First-principles data

a-InGaZnO4, O atom (bonded to 2 Ga and 1 Zn; 3.32 Å from the defect) at an O vacancy (charge +2; the missing O was bonded to 1 Ga and 2 Zn; nearest metals Zn at 2.3 Å, Zn at 3.0 Å, Ga at 3.4 Å, Zn at 3.5 Å and Ga at 3.6 Å) by LAK on r2SCAN geometries (remark: such values missed their lab check; a learned potential made the glass; includes a lasting rearrangement of the glass) -> C_Q(¹⁷O) 4.37 MHz